| Formula | Space group | System | Theory | Remark | Result | measured |
|---|---|---|---|---|---|---|
| Cs2BeSiTe2Se2 | C2 | - | r²SCAN | - | magnetic moment 0.00 μB/atom | - |
| intermetallic Li$_{6}$Cu$_{7}$ | R$\bar{3}$m | - | r²SCAN | - | E$_{f}$ -0.04 eV/atom | - |
| orthorhombic CaZrO3 | Pnma | - | r²SCAN | - | D$_{calc}$ 4.62 g/cm3; formation energy with respect to competing phases -20 meV atom⁻¹; atomisation energy per atom 6.85 eV/atom | density 4.621 g/cm³ (perovskite type, X-ray cell volume) |
| AcNi2As2 | Pnma | - | PBEsol | - | D$_{calc}$ 9.04 g/cm3; formation energy with respect to competing phases 10 meV atom⁻¹; density of states at the Fermi level 0.44 per eV per atom | - |
| NaLiIn$_{2}$Te$_{4}$ (sodium lithium indium telluride) | R$\bar{3}$m | start: HSE06 | G₀W₀@HSE06 | - | lowest direct HSE06+G0W0 bandgap 1.04 eV; difference between the lowest direct and fundamental band gaps (E$_{dir}$ − E$_{g}$) from G₀W₀ on top of HSE06 0.33 eV | - |
| KCu3WS4 | P21 | - | r²SCAN | - | E$_{f}$ -0.67 eV/atom | - |
| Lu3GeC | Cmcm | - | r²SCAN | - | largest atomic magnetic moment 0.07 μB; μ$_{0M}$ 0.00 T; magnitude of the spin polarization at the Fermi level 0.00 % | - |
| GeSi$_{2}$ | C222$_{1}$ | - | r²SCAN+rVV10 | - | E$_{f}$ 0.08 eV/atom | - |
| HgZn2O3 | Fdd2 | - | the study of doping limits (r²SCAN, against HSE06's band edges) | - | CBM energy minus n-type Fermi-level pinning energy -1.32 eV; E$_{pin}$(p-type) − E$_{VBM}$ 0.61 eV | - |
| Li$_{2}$HgSn$_{2}$F$_{12}$ (lithium mercury tin fluoride) | P312 | (0001) surface | r²SCAN+rVV10 | may be polar | surface energy 2.12 J/m2 | - |
| Ni2Ir3Zn3 | P4/mmm | - | r²SCAN | - | volume 12.8 Å3/atom | - |
| Li2HgSiO4 | Pnma | - | r²SCAN | - | K$_{0}$ 85 GPa | - |